Compound & Space group & System & Method & Remark & Result & lab value \\
\hline
Rh & Fm-3m & (111) surface, 8.9 Å film & DFT-r2SCAN & - & E_surf 2.2 J/m² & - \\
Mg3SSe2 & P3m1, no. 156 & (11-20)-oriented surface, slab thickness = 4.1 Å & rSCAN & - & conduction band minimum below the vacuum level 3.1 eV & - \\
SrCaTi2O6 & I-42m, no. 121 & (100)-oriented surface, slab thickness = 8.1 Å & MACE-MPA-0+D3(BJ) (machine-learned potential) & - & E_surf 1.3 J/m² & - \\
NiCuSi & F-43m, no. 216 & Cu_Ni (q = 0), supercell size: 24 atoms & DFT-PBEsol & - & average outward movement of the atoms coordinating the defect site 0.038 Å; displacement d_max of the most displaced host atom 0.092 Å & - \\
BaAgBi & P63/mmc & neutral H interstitial, 24-atom cell, from the pure elements & DFT-PBEsol & - & defect formation energy 0.4 eV & - \\
B1 lanthanum monoselenide & - & (110)-oriented surface, slab thickness = 6.3 Å & DFT (LDA) & - & theoretical bandgap 0.0 eV & bulk LaSe (NaCl type, Fm-3m): band gap 0 eV (a metal, no gap) \\
Si3C2Ge & P2_1, no. 4 & As_C (site 1 of 2), 1/8 substitution & revPBE+D3(BJ) & - & DOS near EF (about ±0.4 eV) 0.167 states/eV per atom & - \\
Hf2ZrTiS8 & - & sheet & SCAN & doubtful: it includes the strain energy of another functional's geometry & E_form -1.7 eV per atom & - \\